First-principles data

At the DFT-r2SCAN level, ZrCuGa (space group P63/mmc, #194) shows an E_f of -0.49 eV atom⁻¹. At the DFT-HSE06 level, indium sulphide (space group Pm, #6) shows an E_f of -0.65 eV atom⁻¹. In experiments on In2S3 (I41/amd), the formation enthalpy is -355.6 kJ/mol (298 K). According to PBE0, SrBeO2 (space group R-3c, #167) has an E_f of -2.83 eV atom⁻¹. At the DFT-r2SCAN level, Ca2PdSiI (space group R3m, #160) shows an E_f of -1.15 eV atom⁻¹. At the DFT-r2SCAN level, MgOsH8 (space group I-42m, #121) shows an E_f of -0.03 eV atom⁻¹. At the HSE06+D3 level, bismuthyl bromide (space group Pnma, #62) shows an E_f of -1.09 eV atom⁻¹. As measured, BiOBr (P4/nmm) has a formation enthalpy of -297 kJ/mol. At the r2SCAN+rVV10 level, V2OBr4 (space group C2/m) shows an E_f of -1.56 eV atom⁻¹. According to DFT-r2SCAN, SrYSi2 (space group Amm2, #38) has an E_f of -0.62 eV atom⁻¹. According to r2SCAN+D4, AgIF4 (space group I4/mcm, #140) has an E_f of -1.35 eV atom⁻¹. According to DFT-r2SCAN, NaPtB (space group P63/mmc, #194) has an E_f of -0.27 eV atom⁻¹. According to r2SCANh, potassium fluoroselenite (space group Pc, #7) has an E_f of -1.61 eV atom⁻¹. At the DFT-r2SCAN level, CsRb2Ta(O2)4 (space group I-42m) shows an E_f of -1.56 eV atom⁻¹. At the DFT-HSE06 level, barium tellurite (space group R3c, #161) shows an E_f of -1.90 eV atom⁻¹. At the r2SCAN+rVV10 level, Y3ThC4Cl4 (space group Cm, #8) shows an E_f of -1.51 eV atom⁻¹. According to DFT-r2SCAN, RhPtBe2 (space group P4/mmm, #123) has an E_f of -0.77 eV atom⁻¹. At the DFT-r2SCAN level, Rh2Pd4H (space group P-3m1, #164) shows an E_f of 0.04 eV atom⁻¹. According to DFT-r2SCAN, LiNiRuGe (space group P42/mmc, #131) has an E_f of -0.29 eV atom⁻¹. At the r2SCAN+rVV10 level, Ag4CoSc3O8 (space group R-3m) shows an E_f of -2.10 eV atom⁻¹. According to r2SCAN+rVV10, HfZn3 (space group Pm-3m) has an E_f of -0.22 eV atom⁻¹. At the DFT-r2SCAN level, Li3InP2 (space group I-42d, #122) shows an E_f of -0.71 eV atom⁻¹. According to DFT-PBE, ScBeB4 (space group Cmmm, #65) has an E_f of -0.50 eV atom⁻¹. At the DFT-r2SCAN level, BaCu2GeSe4 (space group I222, #23) shows an E_f of -0.81 eV atom⁻¹. At the DFT-r2SCAN level, Li4HfTe4 (space group P2/m, #10) shows an E_f of -1.02 eV atom⁻¹. At the DFT-r2SCAN level, Be2VO3F3 (space group C2, #5) shows an E_f of -3.02 eV atom⁻¹.